## PrAuSn [P63/mmc]
r²SCAN results
ΔEf: -0.88 eV per atom